1. orthorhombic ordered BaSe0.8S0.2 (space group Immm), Fe replacing Ba (FeBa), site 4i at 0 0 0.4, in the growth that favours it most: r2SCAN+rVV10 with HSE06 band edges charge-state +4 formation energy (E_F at the VB maximum) 0.52 eV, charge-state +3 formation energy (E_F at the VB maximum) 0.87 eV, charge-state +2 formation energy (E_F at the VB maximum) 0.91 eV, charge-state +1 formation energy (E_F at the VB maximum) 0.94 eV, charge-state 0 formation energy (E_F at the VB maximum) 1.84 eV, charge-state -1 formation energy (E_F at the VB maximum) 4.36 eV